| crystal | symmetry | system | method | volume [Å^3/atom] |
|---|---|---|---|---|
| MgCdSn₂P₂As₂ | P1, No. 1 | +1.5% [100] uniaxial strain | PET-OMat-S (machine-learned potential) | 27.5 |